Computed values

| Formula | Symmetry | Case | Method | Result |
|---|---|---|---|---|
| gallium(II) selenide | - | isolated sheet | revPBE | electron affinity (EA) 3.45 eV |
| ordered Ga0.5Al0.5P | P3m1, #156 | constrained to the GaAlAs2 lattice | MACE-MPA-0+D3(BJ) (machine-learned potential) | B0 57 GPa |